First-principles data

β-Cr$_2$N(10-10) surface (P-31m, #162), 12.3 Å thick layer by HSE12s (remark: doubtful: it includes the strain energy of another functional's geometry) => surface energy γ 2.50 J m-2
Au$_9$CuIn$_2$ (P4/mmm, #123), Ga atom occupying an Au lattice site (Ga$_{Au}$) (site 4 of 4), substitution level 1/18 by DFT-r2SCAN => substitution energy -0.12 eV